First-principles data

Ta2WSi2 in P4/mbm by mBEEF -> density of states within about 0.2 eV of the Fermi level 0.494 states/eV per atom
SrSc₃Zn₂ in #123 by HSE03+SOC -> density of states within about 0.2 eV of the Fermi level 1.017 states/eV per atom
ReFePd in #156 by r2SCAN+SOC (remark: not the ground state; doubtful) -> density of states within about 0.2 eV of the Fermi level 0.916 states/eV per atom
ScPtRh₂ in #123, pressurized to 10 GPa by PBEsol+SOC -> density of states within about 0.2 eV of the Fermi level 0.824 states/eV per atom
Hf₆CNO in #149, -3% axial strain in the [11̄00] direction by DFT-LDA -> density of states within about 0.2 eV of the Fermi level 0.686 states/eV per atom
Cs2ZnF5 in P4/mmm, -1% biaxial strain in the (001) plane by DFT (PBEsol) (remark: doubtful: the average over energy may be far from the value at the Fermi level itself, and can even change the other way) -> density of states within about 0.2 eV of the Fermi level 0.862 states/eV per atom
MgYAuCu in #216 by TM -> density of states within about 0.2 eV of the Fermi level 0.644 states/eV per atom, mean Fermi velocity 5.596 10⁵ m/s
Ta₂Ru₂RhCo₃ in #12 by OFR2 -> density of states within about 0.2 eV of the Fermi level 0.941 states/eV per atom
NbF₂Cl₂ in #13, pressurized to 4.5 GPa by HSE06+D3(BJ) -> density of states within about 0.2 eV of the Fermi level 0.363 states/eV per atom
CaAl₃Au₄ in #123 by DFT-LDA -> density of states within about 0.2 eV of the Fermi level 0.341 states/eV per atom
Pd4S in P-421c by r2SCAN meta-GGA -> density of states within about 0.2 eV of the Fermi level 0.498 states/eV per atom
NbVInC in #164 by r2SCAN meta-GGA -> density of states within about 0.2 eV of the Fermi level 0.604 states/eV per atom